First-principles data

[DFT-PBE] GeSiO4 [Cmmm], cell parameters taken from HfSiO4: lowest optical phonon at the zone centre (negative if imaginary) = 58.56 cm⁻¹
[DFT-r2SCAN] molybdenum selenide (MoSe2), ultrathin sheet, in-plane ε_xx = ε_yy = +1%: lowest optical phonon at the zone centre (negative if imaginary) = 165.6 cm⁻¹
[EAM (force field)] Ti-Mo compound TiMo3 [R-3m]: lowest optical phonon at the zone centre (negative if imaginary) = 134.4 cm⁻¹
[DFT-r2SCAN] In3PSb2 [I-4m2]: lowest optical phonon at the zone centre (negative if imaginary) = 39.88 cm⁻¹